Computed values

When MoO2Cl2 adsorbed on a full inhibitor layer of 1,2,4-triazole (bound by triazole → C2H2N3* + ½ H2; 5.6 per nm²), less one molecule per cell, on clean (100) surface of TiN (slab cell with a surface area of 1.78 nm²) is calculated with transition-state theory on optB88-vdW//r2SCAN+rVV10 (remark: not checked against measurements; with estimated vibrations), the Arrhenius activation energy of molecular desorption (400 °C) is 1.56 eV, the log10 of the rate constant of molecular desorption in s⁻¹ (250 °C) is 4.0, the log10 of the rate constant of molecular desorption in s⁻¹ (400 °C) is 7.4 and the log10 of the rate constant of molecular desorption in s⁻¹ (550 °C) is 9.5.